2H-niobium diselenide, substitutional chromium impurity at the niobium site, 1 out of 8
functional: r²SCAN+rVV10
remark: doubtful: the cells may be in different spin or electronic states, so their differences needn't come from the stated change
substitution energy: 0.87 eV

InNp$_2$Pd$_2$ (P4/mbm, no. 127), substitutional cadmium impurity at the indium site, 1 out of 6
functional: PET-OMat-S (machine-learned potential)
remark: not the ground state
substitution energy: 0.44 eV

copper(II) oxide (CuO) (P4$_2$/mmc, no. 131), substitutional sulfur impurity at the oxygen site, 1 out of 16
functional: GGA-PBEsol
remark: doubtful: a missing or small moment may come from starting with too little spin, or none
substitution energy: 1.45 eV

Pd$_5$Pt$_3$ (R-3m, no. 166), substitutional gold impurity at the palladium site (site 3 of 3), 1 out of 20
functional: WC
remark: doubtful: it includes the strain energy of another functional's geometry
substitution energy: 0.14 eV

HfMoNb$_2$ (P4/mmm, no. 123), substitutional vanadium impurity at the niobium site, 1 out of 16
functional: GGA-PBEsol
substitution energy: 0.23 eV

Al$_2$NP (Pmc2$_1$, no. 26), substitutional oxygen impurity at the nitrogen site, 1 out of 16
functional: GGA-PBEsol
substitution energy: -1.27 eV

PuOsB2 (Pnma), Ta substituting for Pu, 1 in 8
functional: PET-OMat-S (machine-learned potential)
substitution energy: 0.61 eV

ZrAu2 (I4/mmm), Pd substituting for Au, 1 in 18
functional: PET-OMAD-S (machine-learned potential)
substitution energy: -0.49 eV

Mo$_7$Nb$_9$ (Pm-3m, no. 221), substitutional lead impurity at the molybdenum site (site 2 of 3), 1 out of 14
functional: SevenNet-l3i5 (machine-learned potential)
substitution energy: 1.85 eV

Al$_2$Cu$_2$Ni (R3m, no. 160), substitutional tin impurity at the aluminum site (next to 6 Al and 6 Cu), 1 out of 14
functional: r²SCAN+rVV10
remark: doubtful
substitution energy: 1.39 eV

potassium tetrafluorobromate(III) (KBrF$_4$) (I4/mcm, no. 140), substitutional sodium impurity at the potassium site, 1 out of 4
functional: HSE
substitution energy: 0.59 eV

CdZnTe2 (R3m), Cu substituting for Zn, 1 in 7
functional: r²SCAN
substitution energy: 1.37 eV

ilmenite-type CuVO3 (R-3), Fe substituting for V, 1 in 8
functional: r²SCAN
substitution energy: 3.75 eV

BaAuZn2Ge (I4mm), Ag substituting for Au, 1 in 5
functional: GGA-PBEsol
substitution energy: 0.77 eV

Hg3Zn2Te5 (Cm), V substituting for Zn, 1 in 6
functional: PET-OMat-S (machine-learned potential)
substitution energy: 1.23 eV

C$_4$Nb$_5$Ta$_2$Ti (P3m1, no. 156), substitutional manganese impurity at the titanium site, 1 out of 4
functional: r²SCAN
substitution energy: 1.25 eV

SrAuAs (P63/mmc), Se substituting for As, 1 in 8
functional: r²SCAN
substitution energy: 0.09 eV

N$_4$Ti$_2$Zr (Cmcm, no. 63), substitutional tantalum impurity at the titanium site, 1 out of 12
functional: GGA-PBEsol
substitution energy: -0.09 eV

Al$_3$N$_8$Sc$_5$ (P2/m, no. 10), substitutional carbon impurity at the nitrogen site (site 2 of 4), 1 out of 16
functional: HSE
remark: doubtful: it includes the strain energy of another functional's geometry
substitution energy: 4.59 eV

Cd2Zn4S3Se3 (Pmm2), Te substituting for Se (site 2 of 3), 1 in 6
functional: PET-MAD-S 1.6+D3(BJ) (machine-learned potential)
substitution energy: 0.72 eV

Al$_5$InP$_6$ (C222, no. 21), substitutional silicon impurity at the phosphorus site (next to 3 Al and 1 In), 1 out of 12
functional: HSE
remark: doubtful: it includes the strain energy of another functional's geometry
substitution energy: 2.73 eV

Ga$_2$PSb (P1, no. 1), substitutional aluminum impurity at the gallium site (site 4 of 6), 1 out of 12
functional: r²SCAN+D3(BJ)
remark: doubtful: it includes the strain energy of another functional's geometry
substitution energy: -0.21 eV

N$_8$TaY$_3$Zr$_3$ (R-3m, no. 166), substitutional lead impurity at the zirconium site, 1 out of 12
functional: optB88-vdW
remark: doubtful: it includes the strain energy of another functional's geometry
substitution energy: 6.64 eV

As$_4$Ga$_4$HgSe (R3m, no. 160), substitutional sulfur impurity at the selenium site, 1 out of 4
functional: LDA
remark: doubtful: it includes the strain energy of another functional's geometry
substitution energy: -0.33 eV